DFT results

When CdSbO$_2$F (P2$_1$/m, #11) (under biaxial strain of +0.5% in the (100) plane) is calculated with r2SCAN+D3(BJ) (remark: without LO-TO splitting), the highest zone-center phonon frequency is 672 cm⁻¹. When V$_4$Au (I4/m, #87) is calculated with hybrid DFT (HSE06), the formation energy is -0.07 eV per atom.